Simulation summary

Ru (space group P6<sub>3</sub>/mmc, hexagonal), cleavage along a (0001) plane doped with Cr at Ru sites, Cr areal density 3.95 nm⁻², i.e. 1 per 4 in-plane primitive cells, uncharged cell, interlayer spacing 2.13 Å at the cut by DFT-r2SCAN (remark: not checked against measurements; r2SCAN probably overstates the clean faces' magnetism) => change in the rigid work of separation per Cr atom (from the pure crystal's) -0.30 eV, peak traction (in rigid separation) 37.7 GPa, relative change in the peak traction (from the pure crystal's) -4.9 %